ordered Ti3Te0.5S0.5 (space group Amm2), ordering with Amm2 symmetry, 67% of pairs unlike by PBEsol => energy relative to the Amm2 ordering with 0% unlike pairs 6.907 meV atom⁻¹